DFT results

Crystal	Space group	System	Method	Remark	Result	lab value
Heusler Co2FeGe	-	Sn_{Co}, site fraction 1/16	OFR2	doubtful: it includes the strain energy of another functional's geometry	ΔE_sub 4.09 eV	-
NaCoF3	Pnma	-	DFT (PBEsol)	not the ground state	max. atomic spin moment ms 2.619 Bohr magnetons	ordered moment 3.4 μB (for Co, 4.2 K)
Cs2H6Si	No. 225	-	HSE06 hybrid DFT	-	me* 0.43 m_0	-
Al3GeMnSiY3	No. 174	-	HSE06 hybrid DFT	doubtful: it includes the strain energy of another functional's geometry	formation enthalpy -0.64 eV atom⁻¹	-
Bi3InTe6	No. 36	neutral V_{Bi} (site 1 of 2), 40 atoms/cell	DFT (PBEsol)	-	calculated largest spacing between adjacent energy levels near the Fermi level 0.374 eV; calculated occupied-unoccupied gap 0.000 eV	-
BaSr	Fd-3m	(311) surface, 11.5 Å film	HSE06 hybrid DFT	doubtful: it includes the strain energy of another functional's geometry	surface energy γ 0.35 J/m²	-
K5H3F2	C2/m	(010) surface, 5.8 Å film	HSE06 hybrid DFT	-	conduction band minimum below the vacuum level 0.73 eV	-
Ag4CoSc5(1 1 0) surface	No. 123	6.9-Å-thick slab	HSE06 hybrid DFT	-	calculated band gap 0.00 eV	-
AuIr2Te4	No. 227	-	DFT-LDA	-	density of electronic states g(E) within roughly 0.4 eV on either side of the Fermi level 0.401 states/eV per atom	-
LiNaSe2Zn(0 0 1) surface	No. 12	7.9-Å-thick slab	optB88-vdW	doubtful: it includes the strain energy of another functional's geometry	surface energy γ 0.40 J/m²	-
Ca2Pt3Cu	R-3m	neutral Pt-on-Cu antisite, 24-atom cell, from the pure elements	PET-OMat-S (machine-learned potential)	-	E_form -0.58 eV	-
TiNi2Al5	P2/m	Ga substituting for Al (site 3 of 4), 1 in 20	BEEF-vdW	-	density of electronic states g(E) within roughly 0.4 eV on either side of the Fermi level 0.607 states/eV per atom	-